[HSE] ordered Mg0.8Zn0.2O in I4/m: calculated bandgap energy = 5.2 eV
[r2SCAN+rVV10] K2MgSiS4 in Fddd: calculated bandgap energy = 3.9 eV
[HSE] barium yttrium oxide in P2/m: calculated bandgap energy = 4.0 eV
[r²SCAN] ScZr3C3Br2 in P21/m: calculated bandgap energy = 0.0 eV
[r²SCAN] Sc2WC2Br in P63/mmc: calculated bandgap energy = 0.0 eV
[r²SCAN] Ba2SrSi4 in P42/mnm: calculated bandgap energy = 0.1 eV
[r2SCANh] Ca7NiGa16Se16S16 in P2: calculated bandgap energy = 2.0 eV
[r²SCAN] Ra7Ba25O32 in P-6m2: calculated bandgap energy = 2.9 eV
[r2SCAN+rVV10] calcium metavanadate in C2/m: calculated bandgap energy = 3.2 eV
[r²SCAN] Mg3Zr4N7 in C2/m: calculated bandgap energy = 0.0 eV
[r²SCAN] CaMg3Se4 in P-3m1: calculated bandgap energy = 2.7 eV
[HSE] BiCdSbO6 in P312: calculated bandgap energy = 2.2 eV
[r²SCAN] K4Li2Ba3Mg3H18 in P-3m1: calculated bandgap energy = 2.2 eV
[DD-r2SCANH with spin-orbit coupling] Li4HfTiO6 in C2/c: calculated bandgap energy = 6.2 eV
[HSE] Ho2Ac(OH)9 in P63/m (remark: 4f levels left out): calculated bandgap energy = 5.3 eV
[HSE] SrIn2GeN4 in I-42m: calculated bandgap energy = 1.3 eV